Simulation summary

Au<sub>3</sub>In<sub>4</sub> (Cmmm); HSE06; calculated band gap 0.00 eV
ordered ZnSn<sub>0.5</sub>Si<sub>0.5</sub>Sb<sub>1.5</sub>P<sub>0.5</sub> (P1); HSE06; theoretical density 5.151 g/cm^3; mean nearest-neighbour (NN) spacing 2.464 Å; unit-cell parameter a 6.018 Å; b 6.050 Å; length of lattice vector c 7.291 Å; mean P–neighbor distance (4 nearest neighbors) 2.415 Å